First-principles data

crystal; system; theory; remark; result
bare TiN(100); "reaction LaCp3 → C15H14La* + H* (by C-H scission, on the surface's metal atoms; LaCp3 = tris(cyclopentadienyl)lanthanum), 1.16 nm² cell, gas at 10 Pa"; transition-state theory on rev-vdW-DF2//r2SCAN+rVV10; "this method missed its lab check on sticking probabilities; assumes that the H is carried off"; "log10 of the site-normalized net reaction rate in s⁻¹ at 150 °C, with competing channels neglected -2.1; log10 of the site-normalized net reaction rate in s⁻¹ at 250 °C, with competing channels neglected -1.9; log10 of the site-normalized net reaction rate in s⁻¹ at 350 °C, with competing channels neglected -1.8; log10 of the site-normalized net reaction rate in s⁻¹ at 450 °C, with competing channels neglected -1.6"
bare ruthenium(10-10); "reaction HfCl4 → HfCl3* + Cl* at a full inhibitor layer of (dimethylamino)trimethylsilane (bound by SiMe3(NMe2) → SiC5H14N* + ½ H2; 2.2 per nm²), less one molecule per cell,, lateral cell area 0.92 nm², under 10 Pa of gas"; transition-state theory on r2SCAN+rVV10; "not checked against measurements; r2SCAN+rVV10's magnetism here may be an artefact; the product can fall back, so it assumes a further step that takes 1 s; with estimated vibrations"; "log10 of the site-normalized net reaction rate in s⁻¹ at 150 °C, with competing channels neglected 1.0; log10 of the site-normalized net reaction rate in s⁻¹ at 250 °C, with competing channels neglected 0.9; log10 of the site-normalized net reaction rate in s⁻¹ at 350 °C, with competing channels neglected 0.9"
native-oxide model for ruthenium consisting of a disordered RuO2 layer on Ru(0001) with 3.8 OH per square nanometre; "reaction C4H9S* + H2O → BuSH + OH* at a full inhibitor layer of butanethiol (bound by BuSH + OH* → C4H9S* + H2O; 3.8 per nm²), lateral cell area 1.57 nm², under 10 Pa of gas"; transition-state theory on optB88-vdW//r2SCAN+rVV10; "r2SCAN+rVV10 missed its lab check on layers' densities and losses; a higher saddle may lie on the way; a structure isn't fully relaxed; its electronic state is in doubt; one patch of a glass that a learned potential made; the loss may only thin the layer"; "log10 of the site-normalized net reaction rate in s⁻¹ at 150 °C, with competing channels neglected -12.6; log10 of the site-normalized net reaction rate in s⁻¹ at 250 °C, with competing channels neglected -9.2; log10 of the site-normalized net reaction rate in s⁻¹ at 350 °C, with competing channels neglected -7.2; log10 of the site-normalized net reaction rate in s⁻¹ at 450 °C, with competing channels neglected -5.9"
a-HfO2 with an OH site density of 6.7 sites/nm²; "reaction [C6H6N]* + GaCl3 → Cl* + [C6H6N]GaCl2 at a full inhibitor layer of aniline (bound by aniline + OH* → C6H6N* + H2O; 4.2 per nm²), less one molecule per cell,, lateral cell area 1.19 nm², under 10 Pa of gas"; transition-state theory on HSE06-D3(BJ)//r2SCAN+rVV10; "not checked against measurements; from a constrained structure, not a true saddle; in the adsorbed product the ligand only bridges to the surface; one patch of a glass that a learned potential made; with estimated vibrations"; "log10 of the site-normalized net reaction rate in s⁻¹ at 150 °C, with competing channels neglected 3.8; log10 of the site-normalized net reaction rate in s⁻¹ at 250 °C, with competing channels neglected 4.1; log10 of the site-normalized net reaction rate in s⁻¹ at 350 °C, with competing channels neglected 3.6"